With DFT-LDA, we obtain for CdPb6Se2Te5 in R3m (remark: doubtful: the gap is so narrow that the bands may be inverted) a hole conductivity effective mass (directional harmonic mean) of 0.337 m_e.
Calculations on Ba$_{2}$O$_{6}$TiZr in P4/mmm, no. 123 (uniaxial strain ε = -2% along [001]) with r2SCAN meta-GGA yield an average volume per atom of 13.7 Å3/atom.